DFT results

Ge5Si2 in R3m by DFT (r2SCAN) (remark: doubtful) => effective mass of electrons 0.24 m_e
Li3AgAl4O8 in R-3m by r²SCAN+D4 => effective mass of electrons 0.70 m_e
K3 Nb1 Se2 Te2 in No. 42 by optB88-vdW => effective mass of electrons 0.88 m_e
Cd1 Hg1 Mg1 S3 in No. 156 by mBJ => effective mass of electrons 0.24 m_e
C7H11NO4 in No. 4 by vdW-DF3-opt1 (remark: doubtful) => effective mass of electrons 3.53 m_e
Mg1 Pb4 S1 Se4 in No. 87, at 6 gigapascals by GLLB-SC => effective mass of electrons 0.22 m_e
Ba2 Cr1 Nb1 O6 in No. 225, -0.8% [111] uniaxial strain by r²SCAN+rVV10 (remark: not the ground state) => effective mass of electrons 0.64 m_e
Cu2 S2 Se2 Si1 Zn1 in No. 42, at 8 gigapascals by hybrid DFT (HSE06) => effective mass of electrons 0.22 m_e